Q: What does r²SCAN give for a free-standing 0.71 nm thick (001) film of TiSi2 (Cmcm) (4 atomic layers)?
A: The N(E_F) is 0.470 states/(eV atom).

Task: estimate the r²SCAN on PBEsol geometries result for randomly distributed Cu_Ni substitutional defects in NiSi (Pnma, No. 62) (3.1 per 100 lattice sites, or 6% of the Ni sites).
Answer: N(E_F) 0.26 states/(eV atom)

Q: What does LDA on PBEsol geometries give for randomly distributed Mg_Cu substitutional defects in Cu (Fm3̄m, No. 225) (5.8 per 100 lattice sites)?
A: The N(E_F) is 0.29 states/(eV atom).

Q: What does r²SCAN on PBEsol geometries give for randomly placed Ru atoms on W sites in W (Im-3m) (12.0 per 100 lattice sites)?
A: The N(E_F) is 0.66 states/(eV atom).

Q: What does LDA on PBEsol geometries give for randomly distributed Ir_Co substitutional defects in CoSi₂ (Fm3̄m, No. 225) (12.1 per 100 lattice sites, or 36% of the Co sites) (remark: a cell changed shape, which a film might not allow)?
A: The N(E_F) is 0.32 states/(eV atom).

Q: What does GGA-PBEsol give for randomly placed Nb atoms on Al sites in RuAl (Pm-3m) (2.8 per 100 lattice sites, or 6% of the Al sites)?
A: The N(E_F) is 0.78 states/(eV atom).